Within rMS-RPBEl, trigonal AgAs (P-3m1, No. 164) is found to have a volume per atom of 22 A^3/atom.
Within WC, rhombohedral LiF3 (R-3m, No. 166) (remark: doubtful: it relaxed to a cell whose proportions differ from the given one's by over 8%) is found to have a volume per atom of 11 A^3/atom.